Calculated properties

Bi4Se7Si (P-3m1) by rVV10 (remark: doubtful: the gap is so narrow that the bands may be inverted) => electron band mass 0.13 m₀
K2LaN4Re (I-4) by r2SCAN meta-GGA => electron band mass 0.96 m₀
Ag5Cl4H (I4/mmm) by GGA-PBEsol (remark: doubtful: it relaxed to a cell whose proportions differ from the given one's by over 8%) => electron band mass 0.26 m₀
ordered Mg2SI1.5Br0.5 (Cm), in the unit cell of Mg4Se2I3Br by r2SCAN+D3(BJ) (remark: doubtful) => electron band mass 0.46 m₀
C16H10ZnN4O2 (P-1) by rVV10 (remark: doubtful) => electron band mass 5.00 m₀
SSe5Sn7Te (R3m) by r2SCAN meta-GGA (remark: doubtful: the gap is so narrow that the bands may be inverted) => electron band mass 0.13 m₀
Al4AsGa2P5 (P3m1) by GGA-PBEsol => electron band mass 0.34 m₀
BiCs2I6In (R3) by optB88-vdW => electron band mass 0.13 m₀
C7H4Cl2O (P21), -1.5% isotropic strain within the (001) plane by rVV10 => electron band mass 2.99 m₀
Ge3Si3N8 (R3), +3% uniaxial strain along [0001] by r2SCAN meta-GGA => electron band mass 0.33 m₀
ordered CdHf0.5Zr0.5N2 (P2/m) by LDA+U (remark: doubtful) => electron band mass 0.81 m₀
InO7ScSi2 (Imma), -1% isotropic strain within the (001) plane by GGA-PBEsol => electron band mass 0.45 m₀
CaCl6KSb (P312) by HSE06 hybrid DFT (remark: doubtful) => electron band mass 1.17 m₀
In2O11Si4 (P-1) by rev-vdW-DF2 => electron band mass 0.57 m₀
LiNbO3-type O3SnZn, uniaxial [1-100] strain of +2.4% by r2SCAN meta-GGA => electron band mass 0.22 m₀
C5H6N2S5 (P-1) by r2SCAN+D3(BJ)-ATM => electron band mass 1.29 m₀